{"formula": "calcium hydride (100) (Pnma) covered by lanthanum vanadate (001) (P2₁/c)", "xc": "r²SCAN+rVV10 with HSE06 band edges", "E_v(film) - E_v(substrate) [eV]": -2.58, "E_c(film) - E_c(substrate) [eV]": -1.59}
{"formula": "Co2 Fe8 Ga1", "sg": "C2/m", "xc": "DFT-r2SCAN", "density [g cm⁻³]": 8.13, "energy above the lowest-energy combination of other phases [meV per atom]": 45, "cohesion energy [eV/atom]": 4.60, "electronic DOS g(E_F) [per eV per atom]": 0.45}
{"formula": "bismuth selenide (0001) (R3̄m) covered by Bi₂Se₃O₁₀(100) (C2/c)", "xc": "r²SCAN+rVV10 with HSE06 band edges", "E_v(film) - E_v(substrate) [eV]": -3.21, "E_c(film) - E_c(substrate) [eV]": 1.26}
{"formula": "β-AlGaO₃/β-Ga₂O₃ heterojunction, strained to β-Ga₂O₃ (001)", "xc": "a dielectric-dependent hybrid + spin-orbit coupling", "E_c(second layer) - E_c(first layer) [eV]": -0.863, "calculated band gap of the first layer [eV]": 6.04, "calculated band gap of the second layer [eV]": 5.04}